formula	symmetry	method	remark	E_f [eV atom⁻¹]
ordered In0.2Sc0.8N	I4/m	GGA-PBEsol	-	-1.6
BeCdHgSe3	P3m1	SCAN	doubtful: it includes the strain energy of another functional's geometry	-0.5
Pb6Mg4Se4TeS5	Pm	GGA-PBEsol	-	-0.8
NbAl5	R32	r²SCAN	-	-0.3
Sc2CF2	R-3m	vdW-DF-cx	doubtful: it includes the strain energy of another functional's geometry	-2.6
NbIrNiAl	P42/mmc	PET-OMat-S (machine-learned potential)	-	-0.5
Ca3MoO6	C2/m	HSE06	-	-2.7
YAlCl6	C2	r2SCAN+rVV10	doubtful: it includes the strain energy of another functional's geometry	-2.2